First-principles data

r²SCAN run on reduced-density amorphous InGaZnO4 (ρ = 5.53 g cm⁻³), In atom (bonded to 6 O; 2.90 Å from the defect) at interstitial H (charge +1; as a hydroxyl; nearest metals Ga at 2.3 Å, In at 2.8 Å, In at 2.9 Å, In at 3.2 Å and In at 3.3 Å) (remark: not checked against measurements; a learned potential made the glass; without the cell's charged background, about 0.2 eV higher per unit of positive charge; with the core hole its sign may differ) finished: initial-state In 1s binding-energy shift (relative to its element's mean in the defect-free film) = -0.13 eV, initial-state In 1s binding-energy shift (relative to the same atom without the defect) = 0.11 eV